Ca₂FeNi₃P₄ [P-4m2]
functional: PET-OMat-S (machine-learned potential)
remark: not the ground state; without LO-TO splitting
maximum zone-center phonon frequency (no LO-TO splitting): 347 cm⁻¹

Cs₂AgAuS₂ [P-6m2]
functional: PET-MAD-S 1.6 (machine-learned potential)
remark: without LO-TO splitting
maximum zone-center phonon frequency (no LO-TO splitting): 206 cm⁻¹

PdNiSi₂ [P4mm]
functional: SevenNet-l3i5 (machine-learned potential)
remark: doubtful: it relaxed to a cell whose proportions differ from the given one's by over 8%; without LO-TO splitting
maximum zone-center phonon frequency (no LO-TO splitting): 441 cm⁻¹

CuNiSn₈ [C222]
functional: PET-OMat-S (machine-learned potential)
remark: without LO-TO splitting
maximum zone-center phonon frequency (no LO-TO splitting): 173 cm⁻¹

AlGa [R-3m], (0001)-plane biaxial strain: -1.5%, cell clamped out of plane
functional: r2SCAN
remark: without LO-TO splitting
maximum zone-center phonon frequency (no LO-TO splitting): 282 cm⁻¹

SnCdS₂ [P-3m1]
functional: PBEsol
remark: without LO-TO splitting
maximum zone-center phonon frequency (no LO-TO splitting): 237 cm⁻¹

CdSn4Se5 [I4/mmm]
functional: PET-OMat-S (machine-learned potential)
remark: without LO-TO splitting
maximum zone-center phonon frequency (no LO-TO splitting): 152 cm⁻¹

Lu₂GeBr₂ [P-3m1]
functional: PET-OMAD-S+D3(BJ) (machine-learned potential)
remark: without LO-TO splitting
maximum zone-center phonon frequency (no LO-TO splitting): 218 cm⁻¹

Sc₂V₃Rh [R-3m]
functional: PBEsol
remark: without LO-TO splitting
maximum zone-center phonon frequency (no LO-TO splitting): 307 cm⁻¹

C₅H₅N₃O [P-1], P = 8 GPa
functional: rVV10
remark: without LO-TO splitting
maximum zone-center phonon frequency (no LO-TO splitting): 3439 cm⁻¹

ScMnPt₂ [P4/mmm]
functional: SevenNet-0 (machine-learned potential)
remark: without LO-TO splitting
maximum zone-center phonon frequency (no LO-TO splitting): 183 cm⁻¹

AuZnGa₂ [Cmcm]
functional: HSE06
remark: without LO-TO splitting
maximum zone-center phonon frequency (no LO-TO splitting): 215 cm⁻¹